DFT results

Crystal; Symmetry; Case; Method; Result
monoclinic HfO₂; P2₁/c, monoclinic; Co dopant on a Hf site, charge -2, spin 3/2, about C1 symmetry, nucleus: O with 3 Hf at 2.09 to 2.17 Å and 1 Co at 2.29 Å, 2.29 Å from the atom with the most spin; DD-PBE0 on HSE06 geometries; "isotropic hyperfine interaction with the oxygen-17 nucleus -9.05 MHz; A_dip(¹⁷O) (A∥ = A_iso + 2A_dip) -1.86 MHz; e²qQ/h for ¹⁷O -0.81 MHz; net unpaired spin inside the atomic Voronoi polyhedron 0.023 electrons"
alpha-quartz SiO2; P3221; Mg on Si's site next to N on O's site, charge +2, spin 1/2, about C1 symmetry, nucleus: O with 1 N at 1.47 Å, 1 Si at 1.70 Å and 1 Mg at 2.00 Å, 1.47 Å from the atom with the most spin; DD-PBE0 on HSE06 geometries; "isotropic hyperfine interaction with the oxygen-17 nucleus -7.36 MHz; A_dip(¹⁷O) (A∥ = A_iso + 2A_dip) -10.8 MHz; e²qQ/h for ¹⁷O -10.8 MHz; net unpaired spin inside the atomic Voronoi polyhedron 0.043 electrons"
sapphire (Al₂O₃); -; N dopant on an O site, charge 0, spin 1/2, about C2 symmetry, nucleus: O with 4 Al at 1.86 to 1.97 Å, 2.87 Å from the atom with the most spin, mean of 2 alike; hybrid DFT (HSE06); "isotropic hyperfine interaction with the oxygen-17 nucleus -3.40 MHz; A_dip(¹⁷O) (A∥ = A_iso + 2A_dip) -2.40 MHz; e²qQ/h for ¹⁷O 2.38 MHz; EFG asymmetry parameter η 0.50; net unpaired spin inside the atomic Voronoi polyhedron 0.012 electrons; l = 0 projected spin population in the atom's PAW sphere 0.001 electrons"